DFT results

tritin tetranitride in #220; PET-OMAD-S (machine-learned potential) (remark: without LO-TO splitting); ω$_{max}$(Γ) 699 cm^-1
In5PAs4 in I-4, +1% biaxial strain in the (001) plane; SevenNet-0 (machine-learned potential) (remark: without LO-TO splitting); ω$_{max}$(Γ) 279 cm^-1